{"formula": "NiSi2", "case": "[11-2]-oriented open step edge on the (111) face, structure: fluorite (C1), reconstruction: none, terrace termination: full Si-Ni-Si layer, step height: one layer, vicinal surface: (375), terrace width: 9.5 Å, edge termination: third lowest in PBEsol energy at mid-range μ, least coordinated atom: Ni (CN 4), Si deficiency relative to bulk and terraces: 1 per period", "xc": "LDA on rescaled PBEsol geometries", "remark": "rough, as it depends on the slab's thickness; such dipoles came out smaller than the few measured ones", "step-edge dipole p_step per unit cell along the step (positive if the work function drops) [D]": -0.096}